Calculated properties

Calculations on a (100) film of CaAu2In2 (about 9 Å thick (on the ordered crystal's own axes), with Ge for the outermost In) with r²SCAN (remark: doubtful) yield a DOS near E_F (about ±0.2 eV) of 0.482 states/eV per atom. With HISS, we obtain for a (100)-oriented slab of SrAu4ZnIn (slab thickness of about 7 Å) a DOS near E_F (about ±0.2 eV) of 0.301 states/eV per atom. Calculations on TiZnGa (11-20) in P63/mmc (8.4 Å thick layer) with r²SCAN yield a DOS near E_F (about ±0.2 eV) of 0.616 states/eV per atom. Calculations on ZrTa2Ir2Ga2 (10-11) in R-3m (11.1 Å thick layer) with LDA yield a DOS near E_F (about ±0.2 eV) of 0.759 states/eV per atom. Calculations on the (010) surface of Ta3Al in Cmcm (4.7 Å film) with HISS+SOC yield a DOS near E_F (about ±0.2 eV) of 0.637 states/eV per atom. With r²SCAN, we obtain for Zr3ZnIn2 (110) in P4/mmm (4.4 Å thick layer) a DOS near E_F (about ±0.2 eV) of 1.635 states/eV per atom. Calculations on SnMoSe3Te in Pm with r2SCAN+rVV10 yield a DOS near E_F (about ±0.2 eV) of 0.508 states/eV per atom. Calculations on YRuSi (100) in P4/nmm (14.6 Å thick layer) with r²SCAN yield a DOS near E_F (about ±0.2 eV) of 0.723 states/eV per atom. Calculations on Zr2RuPd in P4/mmm with PBEsol yield a DOS near E_F (about ±0.2 eV) of 0.820 states/eV per atom, an average v_F of 4.261 10⁵ m/s, a G_H of 45.45 GPa, a polycrystalline Young's modulus (Hill) of 125.4 GPa, a C11 of 245.9 GPa and a C12 of 131.0 GPa. With r²SCAN, we obtain for a (0001)-oriented slab of CoPd (≈8-Å-thick layer, film plane {111} in the underlying cubic frame, outermost Pd exchanged for Ag) a DOS near E_F (about ±0.2 eV) of 0.614 states/eV per atom, a spin polarization ratio near the Fermi energy of -55.95 % and a largest local magnetic moment (spin contribution) of 1.914 μB. With r²SCAN, we obtain for Ca5Au2 (001) in C2/c (11.4 Å thick layer) a DOS near E_F (about ±0.2 eV) of 0.757 states/eV per atom. Calculations on TaRu2Ge (100) in I4/mmm (4.1 Å thick layer) with r²SCAN yield a DOS near E_F (about ±0.2 eV) of 0.805 states/eV per atom. With r2SCAN+SOC, we obtain for MgRhCuSn (110) in F-43m (8.9 Å thick layer) a DOS near E_F (about ±0.2 eV) of 0.408 states/eV per atom. With r²SCAN, we obtain for Cu4As (110) in I4/m (8.2 Å thick layer) a DOS near E_F (about ±0.2 eV) of 0.325 states/eV per atom. Calculations on PtNiZn3 (001) in C2/c (8.6 Å thick layer) with PBEsol yield a DOS near E_F (about ±0.2 eV) of 0.400 states/eV per atom. Calculations on MoCrC (11-20) in P3m1 (7.3 Å thick layer) with PBEsol yield a DOS near E_F (about ±0.2 eV) of 0.930 states/eV per atom.